First-principles data

Formula; Space group; Functional; Remark; Largest atomic moment [μB]; Magnetisation [T]; Lead of parallel spins over the best other order [meV per magnetic atom]
Ni5Ti3O12; R-3; r2SCAN+U; the magnetic order is undecided; 1.69; 0.24; -1
NiHfO3; R-3; r2SCAN+U; -; 1.72; 0.00; -2